Simulation summary

Calculations on amorphous Al0.9Y0.1O1.5 on 4H-SiC with r²SCAN with hybrid band edges (remark: a learned potential made the glass; this method failed a lab check: barrier for electrons) yield a conduction-band offset ΔE_c (barrier for electrons) of 0.929 eV. With r²SCAN+rVV10 with HSE06 band edges, we obtain for Ni (001)/HfO₂ (100) (polar orthorhombic hafnia structure) a barrier height Φ_Bn of 2.07 eV. In experiments on Ni on HfO2, the Schottky barrier for electrons is 3.4 eV (ALD film on (100) Si, internal photoemission). Calculations on orthorhombic NiGe (011)/rhombohedral MgPSe₃ (0001) with r²SCAN+rVV10 with HSE06 band edges (remark: this method failed a lab check: a barrier's change between two metals on one substrate) yield a barrier height Φ_Bn of 0.77 eV and a barrier height Φ_Bp of 2.23 eV. Calculations on orthorhombic Cu₃Ge (001)/monoclinic PaOBr₃ (101̄) with r²SCAN+rVV10 with HSE06 band edges (remark: this method failed a lab check: a barrier's change between two metals on one substrate) yield a barrier height Φ_Bn of 0.64 eV and a barrier height Φ_Bp of 2.16 eV. With r²SCAN+rVV10 with HSE06 band edges, we obtain for cubic ErMg (100)/tetragonal Ga₂AsP (100) [zincblende (110)] (remark: this method failed a lab check: a barrier's change between two metals on one substrate; 4f levels left out) a barrier height Φ_Bn of 1.00 eV and a barrier height Φ_Bp of 0.76 eV. Calculations on hexagonal PtSn (101̄1)/SiC (110) [F4̄3m] with r²SCAN+rVV10 with HSE06 band edges (remark: this method failed a lab check: a barrier's change between two metals on one substrate) yield a barrier height Φ_Bn of 0.96 eV and a barrier height Φ_Bp of 1.26 eV. With r²SCAN+rVV10 with HSE06 band edges, we obtain for tetragonal TiAlN₂ (001) [rock salt (100)]/hexagonal SrAs (101̄0) (remark: this method failed a lab check: a barrier's change between two metals on one substrate) a barrier height Φ_Bn of -0.06 eV and a barrier height Φ_Bp of 0.63 eV. Calculations on Mg on a 4H-SiC (0001̄) substrate with r²SCAN with HSE06 band edges (remark: this method failed its lab check) yield a barrier height Φ_Bn of 1.09 eV and a barrier height Φ_Bp of 2.05 eV. In the lab, Mg on SiC (6H) shows a Schottky barrier for electrons of 0.3 eV ((0001) face, n-type, Si-face, as-deposited contact). With r²SCAN+rVV10 with HSE06 band edges, we obtain for cubic YMg (100)/orthorhombic Na₃AgO₂ (001) (remark: this method failed a lab check: a barrier's change between two metals on one substrate) a barrier height Φ_Bn of 0.12 eV and a barrier height Φ_Bp of 2.18 eV. With r²SCAN+rVV10 with HSE06 band edges, we obtain for hexagonal Hf₂S (0001)/monoclinic As₂Se₃ (010) (remark: this method failed a lab check: a barrier's change between two metals on one substrate) a barrier height Φ_Bn of 1.48 eV and a barrier height Φ_Bp of 0.48 eV. With r²SCAN with HSE06 band edges, we obtain for ErAs on a diamond (111) substrate (remark: this method failed its lab check; 4f levels left out) a barrier height Φ_Bn of 3.86 eV and a barrier height Φ_Bp of 1.44 eV. With r²SCAN with HSE06 band edges, we obtain for LaTe on an O-terminated diamond (001) substrate (remark: this method failed its lab check) a barrier height Φ_Bn of 3.06 eV and a barrier height Φ_Bp of 2.24 eV.